Simulation summary

1. InxGa1−xP (x = 0.3125)/In0.0625Al0.1875Ga0.75As heterojunction on a (001) GaAs substrate: HSE06 + spin-orbit coupling ΔEc (In0.0625Al0.1875Ga0.75As relative to In0.3125Ga0.6875P) -0.176 eV, ΔEv (In0.3125Ga0.6875P relative to In0.0625Al0.1875Ga0.75As) -0.328 eV, computed band gap Eg of In0.3125Ga0.6875P 1.960 eV, computed band gap Eg of In0.0625Al0.1875Ga0.75As 1.456 eV
2. α-FeSi2 in contact with Si(110): r2SCAN meta-GGA specific interfacial energy 1.30 J/m²
3. InP3 in contact with c-BN(001): r2SCAN with HSE06 band edges (remark: this method failed its lab check) n-type Schottky barrier 3.21 eV, p-type Schottky barrier 2.57 eV
4. O in place of N at the interface of TiN(111) on GaN(10-10), 3.03×10¹⁴ per cm²: r2SCAN meta-GGA (remark: the contact is strongly strained; a lone dopant may differ; an idealized interface; this method failed its lab check on Si and Ge) energy difference ΔE (N site in the bulk-like region of GaN minus main interfacial site) 2.71 eV, substitutional impurity energy on the nitrogen site in the sixth atomic plane of GaN, referenced to the principal interface site 2.49 eV, ΔE vs. main interface site (N site, 3rd atomic layer of GaN) 1.23 eV, site energy w.r.t. the main interface site (substituting for N, 1st GaN atomic layer) 0.00 eV, site energy w.r.t. the main interface site (substituting for N, 1st TiN atomic layer) 0.01 eV, ΔE vs. main interface site (N site, 3rd atomic layer of TiN) 0.58 eV